Computed values

Within one-shot HSE06 on r²SCAN+rVV10 orbitals and geometries, a free-standing (100) film of 6 cation layers cut from non-polar orthorhombic (Pbcn) ZrO2 (indexed on a 5.0 × 5.6 × 5.2 Å cell, with 1 × (O replaced by 2 F) on each face per 29 Å² cell) (remark: not checked against measurements; the Pbcn crystal isn't quite a minimum; the k-mesh can miss a band edge) is found to have an ionisation energy (mean of both faces) of 9.52 eV, an electron affinity (mean of both faces) of 3.71 eV and a computed band gap (counting any surface states) of 5.81 eV.
an isolated slab with 6 metal-atom layers built from bulk antipolar Pbca Hf0.5Zr0.5O2 in the (100) orientation (cations ordered in alternating Hf and Zr planes, 1 HCl added to each face of the 27 Å² surface cell, Miller indices for a 10.0 × 5.2 × 5.1 Å cell) was studied in one-shot HSE06 on r²SCAN+rVV10 orbitals and geometries (remark: this method missed its lab check; sensitive to the arrangement of H; the k-mesh can miss a band edge), where its ionisation energy (from the bulk band edge, mean of both faces) equals 9.13 eV.